DFT results

* Ta(NH2)(HF)F3 adsorbed on N-terminated ε-TaN(10-11): r2SCAN+rVV10//rev-vdW-DF2 (remark: the same calculation in rev-vdW-DF2 missed its lab check) energy of formation from Ta(s), HF(g), NH3(g) and H2(g) -8.35 eV
* adsorbed CHNH2 on Ru(0001): optB88-vdW//rev-vdW-DF2 (remark: the same calculation in rev-vdW-DF2 missed its lab check) formation energy E_f with respect to gaseous CH4, NH3 and H2 0.50 eV